DFT results

YbIrSb [No. 62]
functional: r2SCAN
principal component of the electric field gradient at the iridium site: 17.3 ×10²¹ V/m²
asymmetry parameter of the electric field gradient at Ir: 0.13
Ir quadrupolar coupling magnitude: 341 MHz
Ir NQR frequency ν_NQR (highest line): 171 MHz

TlAuSe [No. 74]
functional: r2SCAN+rVV10
principal component of the electric field gradient at the gold site: -46.7 ×10²¹ V/m²
asymmetry parameter of the electric field gradient at Au: 0.02
Au quadrupolar coupling magnitude: 618 MHz
Au NQR frequency ν_NQR (highest line): 309 MHz

ZrIrGa4 [No. 63]
functional: r2SCAN
principal component of the electric field gradient at the iridium site: 14.7 ×10²¹ V/m²
asymmetry parameter of the electric field gradient at Ir: 0.13

SrIrAl11 [No. 12]
functional: r2SCAN
principal component of the electric field gradient at the iridium site: 2.48 ×10²¹ V/m²
asymmetry parameter of the electric field gradient at Ir: 0.01

IrSbXeF12 [Cc]
functional: r2SCAN+rVV10
principal component of the electric field gradient at the iridium site: 19.5 ×10²¹ V/m²
asymmetry parameter of the electric field gradient at Ir: 0.67
Ir quadrupolar coupling magnitude: 384 MHz
Ir NQR frequency ν_NQR (highest line): 206 MHz

LaAu2 [No. 191]
functional: r2SCAN
principal component of the electric field gradient at the gold site: 35.6 ×10²¹ V/m²
asymmetry parameter of the electric field gradient at Au: 0.00

CsGdAuTe3 [No. 63]
functional: r2SCAN+rVV10
principal component of the electric field gradient at the gold site: -9.02 ×10²¹ V/m²
asymmetry parameter of the electric field gradient at Au: 0.67
Au quadrupolar coupling magnitude: 119 MHz
Au NQR frequency ν_NQR (highest line): 63.9 MHz

RbKHgF6 [No. 156]
functional: r2SCAN
principal component of the electric field gradient at the mercury site: 5.86 ×10²¹ V/m²
asymmetry parameter of the electric field gradient at Hg: 0.03
Hg quadrupolar coupling magnitude: 54.8 MHz
Hg NQR frequency ν_NQR (highest line): 27.4 MHz